Simulation summary

- reaction Ru(cyclo[CH2CHCHCHCHCH])(cymene)* → Ru(cymene)* + cyclo[CH2CHCHCHCHCH]* on Ru(10-15), cymene: p-cymene: harmonic transition-state theory on r2SCAN+rVV10//rev-vdW-DF2 (remark: the same calculation in rev-vdW-DF2 missed its lab check on barriers) log10 k$_{fwd}$ (s⁻¹) at 200 °C 8.2, log10 k$_{fwd}$ (s⁻¹) at 300 °C 9.0, log10 k$_{fwd}$ (s⁻¹) at 400 °C 9.6, log10 of the reverse reaction rate per site in s⁻¹ at unit coverages and 300 °C 2.5
- the reaction SiH3OC(CH3)(CHC(CH3)(O))* → SiH2OC(CH3)(CHC(CH3)(O))* + H* on Ru/Si-terminated CsCl-type RuSi(110): harmonic transition-state theory on rev-vdW-DF2 (remark: this method missed its lab check on barriers; a lower, chelated state may have been missed; it probably has a faster way to split) log10 k$_{fwd}$ (s⁻¹) at 200 °C 11.1, log10 k$_{fwd}$ (s⁻¹) at 300 °C 11.6, log10 k$_{fwd}$ (s⁻¹) at 400 °C 11.9
- SiCl$_{2}$I$_{2}$(ads) → SiCl$_{2}$I(ads) + I(ads) on tetragonal MoSi$_{2}$(110) (Mo/Si termination): harmonic transition-state theory on r2SCAN+rVV10//rev-vdW-DF2 (remark: the same calculation in rev-vdW-DF2 missed its lab check on barriers; the barrier may be too low, as DFT didn't follow the whole path) log10 k$_{fwd}$ (s⁻¹) at 200 °C 9.5, log10 k$_{fwd}$ (s⁻¹) at 300 °C 10.0, log10 k$_{fwd}$ (s⁻¹) at 400 °C 10.4, log10 of the reverse reaction rate per site in s⁻¹ at unit coverages and 300 °C 4.3, common logarithm of the reaction probability per molecule striking the surface from the gas at 300 °C 0.0
- reaction Rh(acac)(cod)* + O* → Rh(CH3C(O)CHC(CH2)O)(cod)* + OH* on Rh(211), acac: acetylacetonate, cod: 1,5-cyclooctadiene: harmonic transition-state theory on optB88-vdW//rev-vdW-DF2 (remark: the same calculation in rev-vdW-DF2 missed its lab check on barriers) log10 of the forward rate constant in s⁻¹ at 200 °C, per site at unit coverages 3.1, log10 of the forward rate constant in s⁻¹ at 300 °C, per site at unit coverages 4.7, log10 of the forward rate constant in s⁻¹ at 400 °C, per site at unit coverages 5.9, log10 of the reverse reaction rate per site in s⁻¹ at unit coverages and 300 °C -4.6